Computed values

compound & space group & system & method & remark & CBM effective mass [m_0] & expt. \\
\hline
In5Br4I & C2/m, no. 12 & - & r2SCAN meta-GGA & doubtful & 0.28 & - \\
CdInBr3 & Pnma & on the lattice of MgInBr3 & GGA-PBEsol & - & 0.57 & - \\
SrTa2O6 & P-31m & - & r2SCAN meta-GGA & - & 1.55 & - \\
silicon dioxide (SiO2) & P212121, no. 19 & - & r2SCAN meta-GGA & - & 0.54 & SiO2 (amorphous): electron mass 0.5 m_e (film, tunnelling effective mass, thermally grown thin oxide, Fowler-Nordheim tunnelling) \\
Mn2Cl2BrI & R3m, no. 160 & ε = +1% along [0001], all other strain components zero & rev-vdW-DF2 & - & 2.11 & - \\
Hg3Zn2S5 & R3m, no. 160 & - & r2SCAN meta-GGA & - & 0.07 & - \\
14H-silicon carbide & - & - & GGA-PBEsol & - & 0.46 & SiC (α, wurtzite, P63mc): electron mass 0.6 m_e \\
KCuBi2O2Se2 & P-4m2, no. 115 & - & TASK & - & 0.22 & - \\